Computed values

## Cd2Zn2Hg2S3Se3 in Cm
r²SCAN results
absorption edge at α = 10 μm⁻¹: 2.438 eV
reflectance at 589 nm: 22.92 %
index of refraction at 589 nm: 2.797
extinction coefficient at 589 nm: 0.314
index of refraction at 193 nm: 1.966
extinction coefficient at 193 nm: 1.946

## CuAgB₂C₈N₈ in F-43m, cubic
r²SCAN results
absorption edge at α = 10 μm⁻¹: 3.382 eV
reflectance at 589 nm: 8.666 %
index of refraction at 589 nm: 1.834
extinction coefficient at 589 nm: 0.000
index of refraction at 193 nm: 1.462
extinction coefficient at 193 nm: 0.099